PBEsol ΔSCF on r²SCAN+rVV10 geometries run on 0.25 ML O(hcp)/Ru(0001)-(2×2), surface Ru atom (bonded to 9 Ru, and to Br of the adsorbate; 1.2 Å below the adsorbate-free surface's top heavy atom; one of 2 alike) beside intact adsorbed HfBr4, adsorbed at a surface density of 0.99 × 10¹⁴ per cm² (remark: its lab check passed, but had no case like this; partly dissociated, with a bond stretched by over 18%; a bond of the surface opens) finished: Ru 3d5/2 BE (vs. E_F, one-point calibration to experiment) = 279.63 eV, Ru 3d5/2 binding energy shift relative to the substrate peak = -0.37 eV